## initially bare α-Al2O3(0001), after replacing 2.9 O per nm² by S, 1.37 nm² cell
r²SCAN+rVV10 results
remark: a rebuilt layer, which a real surface needn't reach
number of broken back bonds per cell: 6